compound, space group, functional, result
TiV2Mo3B4, Amm2, r2SCAN, DOS(E_F) 0.29 per eV per atom
CsGd(NH2)4, Cc, r2SCAN shifted to the HSE06 gap, direct absorption onset at α = 1 μm⁻¹ 4.09 eV; computed energy difference ΔE (absorption onset minus band gap) 0.12 eV; direct absorption onset at α = 10 μm⁻¹ 5.33 eV; direct optical absorption coefficient α at λ = 589 nm 0.00 per μm; limiting efficiency of a 0.5-micrometre-thick solar cell based on the direct absorption spectrum 0.0 %
Al3NiMg, "Pnma, #62", r2SCAN, hyperbolic bandwidth 0.00 eV; mean imaginary part of the interband dielectric function from 800 to 2500 nm 64
UCsS3, "P6_3/mmc, #194", r2SCAN+rVV10 shifted to the HSE06 gap, computed energy difference ΔE (absorption onset minus band gap) 0.02 eV; direct absorption onset at α = 10 μm⁻¹ 2.46 eV; direct optical absorption coefficient α at λ = 589 nm 0.55 per μm; limiting efficiency of a 0.5-micrometre-thick solar cell based on the direct absorption spectrum 16.5 %
FeTi4, "I4/mmm, #139", r2SCAN, real dielectric function ε_1(633 nm) 6.5; imaginary part of the relative permittivity at 633 nm 25
ZrAg2Te3, "C2/m, #12", r2SCAN+rVV10 shifted to the HSE06 gap, static refractive index n(0) 3.50; high-frequency dielectric constant ε_∞ 12.3; refractive index at 589 nm 3.93; long-wavelength Δn 0.291; 589 nm birefringence 0.639; direct absorption onset at α = 1 μm⁻¹ 1.11 eV
Zn3Sr5, "I4/mcm, #140", r2SCAN, bulk elastic modulus 22 GPa
SnCu3Ni4, "Pmma, #51", r2SCAN, average net Bader charge per Ni atom -0.13 e; average net Bader charge per Cu atom 0.01 e; average net Bader charge per Sn atom 0.50 e